aqueous oxidation of the Si-H bond of Si(OH)-H on an edge of a ten-atom cage cut from silicon and capped with H, as on a (100) face (a cluster model of silicon) by peracetic acid with HF, 3 additional explicit water molecules, 1 M preassociated etchant, stepwise oxidation by ωB97M-V/SMD//B3LYP-D4 (remark: this method missed its lab check) -> electronic energy of the reactant complex relative to the separated reactants -44.0 kJ/mol, electronic energy of the first transition state relative to the separated reactants (Si-O forms and 2 H transfers) -4.3 kJ/mol, electronic energy of the intermediate relative to the separated reactants (adduct) -31.6 kJ/mol, electronic energy of the second transition state relative to the separated reactants (H-O forms, Si-H breaks, O-O breaks and 4 H transfers) 37.5 kJ/mol, electronic energy of the product complex relative to the separated reactants -505.9 kJ/mol
the aqueous cleavage of the Si-Si bond of SiH(OSiH3)2-SiH3 (a cluster model of silicon's native oxide) by OH⁻ with N(CH3)4⁺, 3 further explicit waters, etchant at 1 mol/L, its parts already together, associative path by ωB97M-V/SMD//B3LYP-D4 (remark: this method missed its lab check) -> electronic energy of the reactant complex relative to the separated reactants -38.7 kJ/mol, electronic energy of the first transition state relative to the separated reactants (Si-O forms and H transfer) -37.0 kJ/mol, electronic energy of the first intermediate relative to the separated reactants (adduct) -88.4 kJ/mol, electronic energy of the second transition state relative to the separated reactants (Si-Si breaks) -75.4 kJ/mol, electronic energy of the second intermediate relative to the separated reactants (with the bond broken and a new group on the center) -96.9 kJ/mol, electronic energy of the third transition state relative to the separated reactants (H transfer) -84.2 kJ/mol
the aqueous cleavage of the Ga-Sb bond of GaCl2(H2O)-SbH2 (a cluster model of GaSb) by H3PO4, 3 further explicit waters, etchant at 1 mol/L, a path on which the metal first binds the new group by ωB97M-V/SMD//B3LYP-D4 (remark: this method missed its lab check; includes the metal's uptake of water; the metal may hold too few waters) -> electronic energy of the reactant complex relative to the separated reactants -58.3 kJ/mol, electronic energy of the first transition state relative to the separated reactants (Ga-O forms, Ga-O breaks and 2 H transfers) -18.2 kJ/mol, electronic energy of the first intermediate relative to the separated reactants (with the bond whole and a new group other than water on the metal) -78.4 kJ/mol, electronic energy of the second transition state relative to the separated reactants (2 H transfers) 11.9 kJ/mol, electronic energy of the second intermediate relative to the separated reactants (with the bond whole and a new group other than water on the metal) -28.1 kJ/mol, electronic energy of the third transition state relative to the separated reactants (Ga-O forms and Ga-Sb breaks) -10.2 kJ/mol
Si–O bond-breaking reaction of the OH⁻ anion with the titanium silicate cluster SiF₃-OTi(OH)₃ in water, 3 additional explicit water molecules, 1 M etchant, associative mechanism by ωB97M-V/SMD//B3LYP-D4 (remark: this method missed its lab check; includes the metal's uptake of water; the metal may hold too few waters; forms with a further bridge, which can be much lower, were left out) -> electronic energy of the reactant complex relative to the separated reactants -132.4 kJ/mol, electronic energy of the first transition state relative to the separated reactants (Si-O forms and H transfer) -106.7 kJ/mol, electronic energy of the first intermediate relative to the separated reactants (adduct) -166.2 kJ/mol, electronic energy of the second transition state relative to the separated reactants (Si-O forms) -132.3 kJ/mol, electronic energy of the second intermediate relative to the separated reactants (adduct) -141.1 kJ/mol, electronic energy of the third transition state relative to the separated reactants (H transfer) -138.1 kJ/mol
the aqueous oxidation of the Ge-Ge bond of Ge(GeH3)2(OH)-GeH3 (a cluster model of germanium) by H2O2 with F⁻, 3 further explicit waters, etchant at 1 mol/L, its parts already together, multistep oxidation by ωB97M-V/SMD//B3LYP-D4 (remark: this method missed its lab check) -> electronic energy of the reactant complex relative to the separated reactants -48.8 kJ/mol, electronic energy of the first transition state relative to the separated reactants (Ge-O forms and 2 H transfers) 24.0 kJ/mol, electronic energy of the intermediate relative to the separated reactants (adduct) 17.9 kJ/mol, electronic energy of the second transition state relative to the separated reactants (Ge-O forms, Ge-Ge breaks, O-O breaks and H transfer) 85.5 kJ/mol, electronic energy of the product complex relative to the separated reactants -409.4 kJ/mol
the aqueous oxidation of the Si-Si bond of SiH(OH)2-SiH3 (a cluster model of silicon) by H2SO5, 3 further explicit waters, etchant at 1 mol/L, its parts already together, one-step oxidation by ωB97M-V/SMD//B3LYP-D4 (remark: this method missed its lab check) -> electronic energy of the reactant complex relative to the separated reactants -41.9 kJ/mol, electronic energy of the transition state relative to the separated reactants (2 Si-O bonds form, Si-Si breaks, O-O breaks and 3 H transfers) 29.6 kJ/mol, electronic energy of the product complex relative to the separated reactants -608.0 kJ/mol
Ge–Ge bond rupture on HF₂⁻ attack in aqueous medium (germanium represented by the cluster Ge(GeH₃)(OH)₂–GeH₃), 4 additional explicit water molecules, 1 M etchant, associative mechanism by ωB97M-V/SMD//B3LYP-D4 (remark: this method missed its lab check) -> electronic energy of the reactant complex relative to the separated reactants -50.7 kJ/mol, electronic energy of the first transition state relative to the separated reactants (Ge-F forms) 3.8 kJ/mol, electronic energy of the first intermediate relative to the separated reactants (adduct) -19.3 kJ/mol, electronic energy of the second transition state relative to the separated reactants (Ge-Ge breaks and H transfer) 49.5 kJ/mol, electronic energy of the second intermediate relative to the separated reactants (with the bond broken and a new group on the center) 48.1 kJ/mol, electronic energy of the third transition state relative to the separated reactants (H transfer) 58.7 kJ/mol
H₃O⁺-mediated Ge–O bond hydrolysis in Ge(OH)₃–OGe(OH)₃ (GeO₂ cluster model) in aqueous solution, 4 additional explicit water molecules, 1 M etchant, associative mechanism by ωB97M-V/SMD//B3LYP-D4 (remark: this method missed its lab check; probably too high, as the hydronium must stay beside the bond) -> electronic energy of the reactant complex relative to the separated reactants -58.4 kJ/mol, electronic energy of the first transition state relative to the separated reactants (Ge-O forms) -43.2 kJ/mol, electronic energy of the first intermediate relative to the separated reactants (adduct) -54.4 kJ/mol, electronic energy of the second transition state relative to the separated reactants (H transfer) -32.9 kJ/mol, electronic energy of the second intermediate relative to the separated reactants (adduct) -36.9 kJ/mol, electronic energy of the third transition state relative to the separated reactants (H transfer) -26.6 kJ/mol
Si–Si oxidation by ClO⁻(aq) in silicon modeled as the Si(SiH₃)₃-SiH₃ cluster, stepwise oxidative pathway, 1 M etchant, 3 added explicit waters by ωB97M-V/SMD//B3LYP-D4 (remark: this method missed its lab check) -> electronic energy of the reactant complex relative to the separated reactants -31.7 kJ/mol, electronic energy of the intermediate relative to the separated reactants (with the bond whole) -30.5 kJ/mol, electronic energy of the second transition state relative to the separated reactants (Si-O forms, Si-Si breaks and O-Cl breaks) -17.5 kJ/mol, electronic energy of the product complex relative to the separated reactants -508.0 kJ/mol
NH₃-assisted H₂O₂ oxidation of the Si–H bond in Si(SiH₃)(OH)₂-H in water (Si cluster model), 3 additional explicit water molecules, 1 M preassociated etchant, stepwise oxidation by ωB97M-V/SMD//B3LYP-D4 (remark: this method missed its lab check) -> electronic energy of the reactant complex relative to the separated reactants -44.5 kJ/mol, electronic energy of the first transition state relative to the separated reactants (Si-O forms) -19.2 kJ/mol, electronic energy of the intermediate relative to the separated reactants (adduct) -43.9 kJ/mol, electronic energy of the second transition state relative to the separated reactants (H-O forms, Si-H breaks, O-O breaks and H transfer) 13.9 kJ/mol, electronic energy of the product complex relative to the separated reactants -504.4 kJ/mol
wet-etch step in which aqueous OH⁻ breaks the Si-O bond of the SiO₂ cluster model SiF₃-OSi(OH)₃, 2 additional explicit water molecules, 1 M etchant, associative mechanism by ωB97M-V/SMD//B3LYP-D4 (remark: this method missed its lab check) -> electronic energy of the reactant complex relative to the separated reactants -102.8 kJ/mol, electronic energy of the first transition state relative to the separated reactants (Si-O forms and H transfer) -100.0 kJ/mol, electronic energy of the first intermediate relative to the separated reactants (adduct) -178.7 kJ/mol, electronic energy of the second transition state relative to the separated reactants (Si-O forms) -143.6 kJ/mol, electronic energy of the second intermediate relative to the separated reactants (adduct) -148.9 kJ/mol, electronic energy of the third transition state relative to the separated reactants (Si-O breaks and 2 H transfers) -104.5 kJ/mol